First-principles data

When Ti$_6$InGa$_2$ (space group P4$_2$/mnm) is calculated with r²SCAN, the zz component of the In electric-field-gradient tensor in its principal axis system is -20.3 ×10²¹ V/m², the η of the EFG at In is 0.40, the magnitude of C$_Q$(In) is 379 MHz, the In NQR frequency ν$_{NQR}$ (highest line) is 62.3 MHz, the zz component of the Ga electric-field-gradient tensor in its principal axis system is -2.72 ×10²¹ V/m² and the η of the EFG at Ga is 0.57.

We ran r2SCAN+rVV10 on SrLaRh (space group P3m1) and found that its reflectivity at 450 nm is 44 %, its reflectivity at 550 nm is 45 %, its reflectivity at 633 nm is 47 % and its reflectivity at 650 nm is 48 %.

When SrHgCdF6 (space group P-31c) is calculated with r²SCAN, the zz component of the Sr electric-field-gradient tensor in its principal axis system is 1.43 ×10²¹ V/m², the η of the EFG at Sr is 0.00, the magnitude of C$_Q$(Sr) is 10.5 MHz, the Sr NQR frequency ν$_{NQR}$ (highest line) is 1.75 MHz, the zz component of the Cd electric-field-gradient tensor in its principal axis system is 4.33 ×10²¹ V/m² and the η of the EFG at Cd is 0.00.

When SrRhC$_2$ (space group P4$_1$) is calculated with r²SCAN, the Sr 4d contribution to N(E$_F$) in states per eV per Sr atom is 0.13, the Rh 4d contribution to N(E$_F$) in states per eV per Rh atom is 0.64 and the C 2p contribution to N(E$_F$) in states per eV per C atom is 0.20.

We ran r²SCAN on LiSc$_2$Mg$_5$ (space group I4/mmm) and found that its electron occupation of the 3d subshell per scandium atom is 2.1 and its scandium 3d band centre (filled states only, Fermi level at zero) is -0.99 eV.

When BaZnBiF (space group P4/nmm) is calculated with r2SCAN+rVV10, the threshold photon energy ħω_ib for interband absorption is 1.84 eV, the total solar absorptance of an opaque surface is 64 %, the daylight transmittance of a 10 nm film is 32 %, the width of the hyperbolic frequency range is 0.08 eV and the interband ε$_2$ averaged over 800–2500 nm is 0.15.

When CsDyZnSe3 (space group #63) is calculated with r2SCAN+rVV10, the bulk modulus B$_0$ is 30 GPa.

When C$_7$H$_3$NO$_4$Pb (space group P2$_1$/c) is calculated with r2SCAN+rVV10, the average Bader volume per Pb atom is 24.7 Å^3, the average Bader volume per C atom is 8.3 Å^3, the average Bader volume per O atom is 16.4 Å^3, the average Bader volume per N atom is 12.7 Å^3 and the average Bader volume per H atom is 5.6 Å^3.